rhombohedral Zn<sub>3</sub>Be<sub>2</sub>S<sub>3</sub>Se<sub>2</sub> (R3m) was studied in WC, where its atomic volume equals 19 Å³ per atom. Within PET-OMat-S (machine-learned potential), hexagonal WSi (P-6m2) is found to have an atomic volume of 15 Å³ per atom.